## Ti2HgSn (Pmmm), (110) surface, 9.7 Å film
revPBE results
density of states within about 0.2 eV of the Fermi level: 1.095 states/eV per atom

## Pr (P6$_{3}$/mmc)
DFT (PBEsol) results
remark: doubtful
lattice constant a: 3.114 Å
mean distance to the nearest neighbour: 3.114 Å
shortest distance between two atoms: 3.114 Å

## ordered GaSe$_{0.75}$S$_{0.25}$ (Imm2)
PBE0@PBE results
calculated widest gap near the Fermi level: 2.365 eV
calculated gap between filled and empty levels: 2.365 eV

## Bi1 K1 Tl2 (Fm$\bar{3}$m), (110) facet, thickness t = 11.5 Å
PBE+D3 results
density of states within about 0.2 eV of the Fermi level: 0.267 states/eV per atom

## Ba3N (P-31m), neutral Ba vacancy, 24-atom cell
DFT (r2SCAN) results
mean outward shift of the defect site's first shell of neighbours: 0.353 Å
largest shift of a host atom: 0.360 Å

## ordered SnGe$_{1.5}$Si$_{0.5}$N$_{4}$ (Cm), $\mathrm{V_{N}}^{0}$ center (site 6 of 6), 28-atom cell, chemical potentials of the pure elements
DFT (PBE) results
remark: doubtful: it includes the strain energy of another functional's geometry
formation energy: 1.5 eV

## ordered PbTe$_{0.5}$S$_{0.5}$ (P4/mmm)
DFT (r2SCAN) results
calculated band gap: 0.4 eV

## Bi1 Sb3 Te6, $\mathrm{As_{Te}}$ center (site 1 of 6) in a sheet, 1/12 substitution
DFT (PBEsol) results
remark: doubtful: it includes the strain energy of another functional's geometry
substitution energy: 0.9 eV